Calculated properties

r2SCAN meta-GGA run on LaNiAl (C2/m), +3.38% shear strain between [010] and [100] finished: density of states within about 0.2 eV of the Fermi level = 0.456 states/eV per atom, energy relative to the unstrained cell = 3.986 meV/atom, shear stress = 1.806 GPa
r2SCAN meta-GGA run on monoclinic CdHg4Se2Te3 (C2/m), at 1.5 GPa finished: density of states within about 0.2 eV of the Fermi level = 0.427 states/eV per atom
r2SCAN meta-GGA run on orthorhombic Ti3Ir2NiPb2Si (Amm2), on the lattice of Ti3Ir2NiGa2Si finished: density of states within about 0.2 eV of the Fermi level = 0.831 states/eV per atom
r2SCAN meta-GGA run on Mg5Cd (Amm2), on the lattice of Mg5In finished: density of states within about 0.2 eV of the Fermi level = 0.332 states/eV per atom, shear modulus (Hill average) = 20.69 GPa, Young's modulus (Hill average) = 52.43 GPa, Poisson's ratio (Hill average) = 0.267, longitudinal speed of sound in a polycrystal = 4.768 km/s, transverse speed of sound in a polycrystal = 2.688 km/s
optPBE-vdW run on SrNiGa6 (P4/mmm) finished: density of states within about 0.2 eV of the Fermi level = 0.318 states/eV per atom
DFT (PBEsol) run on tetragonal Sc4ZrFe5 (P4/mmm) finished: density of states within about 0.2 eV of the Fermi level = 1.284 states/eV per atom, spin polarisation near the Fermi level = -59.70 %, largest spin moment on one atom = 1.026 μB, shear modulus (Hill average) = 54.02 GPa, Young's modulus (Hill average) = 141.8 GPa, elastic constant C11 = 219.9 GPa
vdW-DF3-opt1 run on tetragonal Mo2B (I4/mcm), -0.5% uniaxial strain along [001] finished: density of states within about 0.2 eV of the Fermi level = 0.719 states/eV per atom
DFT (PBEsol) run on PtPd2Zn6 (C2/m), -2.25% biaxial strain in the (001) plane, other dimensions held finished: density of states within about 0.2 eV of the Fermi level = 0.253 states/eV per atom, energy relative to the unstrained cell = 14.97 meV/atom, mean in-plane stress, positive in tension = -8.148 GPa